formula, system, method, remark, work function Φ [eV]
TaSe2, "two-dimensional structure, +1.5% uniaxial strain along the shortest lattice vector, other dimensions fixed", r²SCAN, -, 5.57
TaS2, "sheet, +1% biaxial strain in its plane", GGA-PBE, -, 5.03
VSnS4, "two-dimensional structure, at the lattice parameters of VSnSe4", GGA-PBE, -, 6.09
NbWTe4, "two-dimensional structure, +0.75% in-plane uniaxial strain perpendicular to the shortest lattice vector", GGA-PBEsol, -, 5.00
NbSnS2Se2, two-dimensional structure, GGA-PBEsol, -, 5.51
C, "two-dimensional structure, -1% in-plane uniaxial strain perpendicular to the shortest lattice vector", revPBE, -, 4.13
TaTeSe, "two-dimensional structure, +0.8% in-plane uniaxial strain perpendicular to the shortest lattice vector", r²SCAN, -, 5.18
W4Te3S5, two-dimensional structure, GGA-PBE, doubtful, 5.08
NiO, two-dimensional structure, HSE, doubtful: this k-mesh is coarse for a metal, 4.91
VWS2Se2, two-dimensional structure, GGA-PBE, -, 5.50
TiSnSe4, "two-dimensional structure, in-plane strain: +0.75%, biaxial", GGA-PBEsol, -, 5.86
V2O2ClBr, "sheet, +0.8% biaxial strain in its plane", GGA-PBE, doubtful, 5.07
NbOTe, "two-dimensional structure, at the lattice parameters of NbOSe", GGA-PBEsol, doubtful, 4.23
ZrSnSe2Te2, "two-dimensional structure, +4.8% uniaxial strain along the shortest lattice vector", r²SCAN, -, 5.74
TiTaS2Te2, "two-dimensional structure, in-plane strain: +2%, biaxial", DFT-LDA, -, 4.97
TiOCl, "sheet, on the lattice of VOCl", PW91, -, 5.26